Al diffusion along the symmetric tilt grain boundary of hcp Ru with boundary plane (10$\bar{1}$2) and tilt axis [1$\bar{2}$10]; DFT-r2SCAN (remark: this method missed its lab check; may depend on the cell's width); aluminum interstitial or interstitialcy migration barrier in the [10$\bar{1}$$\bar{1}$] direction 1.59 eV
RhH(CO)$_{4}$ + SiF$_{2}$ → Rh(SiHF$_{2}$)(CO)$_{4}$ (insertion, gas phase); transition-state theory with Eckart tunneling on CCSD(T)//ωB97X-D3(BJ) (remark: the same calculation in ωB97M-V missed its lab check on rates; may be far slower at low pressure; its basis overbinds saddles with such heavy atoms, so the barrier is probably too low); log10 of the high-pressure-limit rate constant (cm³ molecule⁻¹ s⁻¹) at 100 °C -28.4; log10 of the high-pressure-limit rate constant (cm³ molecule⁻¹ s⁻¹) at 200 °C -25.5; log10 of the high-pressure-limit rate constant (cm³ molecule⁻¹ s⁻¹) at 300 °C -23.6; log10 of the high-pressure-limit rate constant (cm³ molecule⁻¹ s⁻¹) at 400 °C -22.2
Zn-doped zinc-blende BeO (25% of cations replaced), stress-free, Be$_{36}$Zn$_{12}$O$_{48}$ SQS supercell, one configuration; r2SCAN+rVV10; mean Bader net atomic charge on beryllium 1.76 e; mean Bader net atomic charge on zinc 1.27 e; mean Bader net atomic charge on oxygen -1.64 e
Nb$_{4}$N$_{3}$ (I4/mmm, tetragonal), Cd diffusion via vacancies, occupying the Nb lattice site, associated with a missing Nb atom; DFT-r2SCAN; q$_{Bader}$(Cd) at the transition state 0.56 e; magnetic moment of Cd at the transition state 0 μ_B; saddle-point relaxation volume 1.9 Å³; d$_{min}$(Cd-N) at the TS 2.33 Å; d$_{min}$(Cd-Nb) at the TS 2.80 Å
α-cristobalite SiO$_{2}$(101) slab with F coverage 4.9 nm⁻² and 4.9 nm⁻² of additional HF, recoil ejection of H from the surface, kick along the outward normal to the H atom and not to its ligands, which has 1 H-F bond to the surface or its ligands and lies 1.16 Å below the highest atom, 1.63 nm² cell at 0 K; DFT-r2SCAN (remark: not checked against measurements); unrelaxed binding energy of H (cost of removal as a neutral atom, all atoms fixed) 6.39 eV
AlGa$_{7}$As$_{8}$ (F$\bar{4}$3m, cubic), Cr$_{\mathrm{Ga}}$ defect, ordered alloy, Wyckoff position 4a, coordinated by 4 As at an average distance of 2.46 Å; DFT-r2SCAN; nearest-neighbor Cr-As distance (charge state +1) 2.41 Å; Cr displacement from the ideal lattice site, charge state +1 0.03 Å; nearest-neighbor Cr-As distance (charge state 0) 2.45 Å; Cr displacement from the ideal lattice site, charge state 0 0.02 Å; nearest-neighbor Cr-As distance (charge state -1) 2.46 Å; Cr displacement from the ideal lattice site, charge state -1 0.01 Å
reaction MoO2(acac)2* → MoO2(acac)* + acac* on Mo(110) precovered with 1.7 acac per nm², 1.75 nm² cell, acac: acetylacetonate; RPBE//rev-vdW-DF2 (remark: the layer rearranges into a higher form than its reference, and a lower one may exist; the search may have missed a lower arrangement of the layer); activation barrier relative to the adsorbed reactant 0.91 eV; E$_{TS}$ − E(gas-phase reactant) -0.30 eV; TS energy shift, covered minus clean surface, gas-referenced 2.22 eV
β-phase Si$_{3}$N$_{4}$ (0001) surface with areal densities of 6.0 NH$_{2}$/nm² and 6.0 NH/nm², band of the C-H stretch of CH bonded to two C and Ru (4 modes per cell) at the reacting site after the step N-H* + Ru(EtCp)(dmpd) → N-Ru(EtCp)* + Hdmpd (dmpd = 2,4-dimethylpentadienyl), 1.5 nm² supercell; rev-vdW-DF2 (remark: such values missed their lab check in r2SCAN+rVV10; the product may have lower forms); intensity-weighted harmonic frequency ΣI_iω_i/ΣI_i 3111 cm-1
bond scission of adsorbed N$_{2}$O that gives NO* and N* on platinum (111); harmonic transition-state theory on RPBE//rev-vdW-DF2 (remark: an earlier saddle may be higher; the reactant is unbound in this method, so this means little); decadic logarithm of the forward rate coefficient in s⁻¹ at 200 °C 5.4; decadic logarithm of the forward rate coefficient in s⁻¹ at 300 °C 6.4; decadic logarithm of the forward rate coefficient in s⁻¹ at 400 °C 7.2
clean (100)-oriented TiN surface, N atom (in C9H24N3Zr; bonded to 2 C and Zr, and to Ti of the surface; one of 2 alike) of the adsorbed product of the step Zr(NEtMe)4 → Zr(NEtMe)3* + NEtMe*, surface coverage 0.86 nm⁻²; PBEsol ΔSCF on r2SCAN+rVV10 geometries (remark: its lab check passed, but had no case like this; the product may have lower forms; the hole is probably overscreened in this small cell); N 1s core-level binding energy (CLBE, Fermi-level reference, aligned to one measured peak) 399.12 eV; ΔBE(N 1s) vs. the substrate peak 1.69 eV
ferroelectric orthorhombic hafnium oxide, Al$_{\mathrm{Hf}}$–Sc$_{\mathrm{Hf}}$, charge -1, spin 1/2, about C1 symmetry, nucleus: Hf with 7 O at 2.05 to 2.25 Å, 3.61 Å from the atom with the most spin; DFT-HSE06 (remark: this charge is never the stable one; the electron may be partly the host's own; the isotropic part lacks core polarization); smallest-magnitude principal value of the ¹⁷⁷Hf hyperfine tensor -6.11 MHz; ¹⁷⁷Hf HFC principal value A$_{ii}$ (second largest in magnitude) -6.75 MHz; largest-magnitude principal value of the ¹⁷⁷Hf hyperfine tensor -6.87 MHz
amorphous multicomponent oxide with In, Ga and Zn cations in a mole ratio of 3:1:1, In atom (neighbours O at 2.12, 2.17, 2.19, 2.21 and 2.40 Å; H at 1.91 Å; nearest metal In at 3.12 Å; 1.91 Å from the defect) at an O vacancy holding two H (charge 0; as two H on metals; the missing O was bonded to 3 In and 1 Zn; nearest metals In at 2.1 Å, In at 2.1 Å, Zn at 2.3 Å, In at 2.5 Å and Zn at 2.9 Å); LAK on r2SCAN geometries (remark: such values missed their lab check, which had only other elements; a learned potential made the glass); ¹¹⁵In C_Q 124 MHz; quadrupolar asymmetry parameter η$_{Q}$ 0.78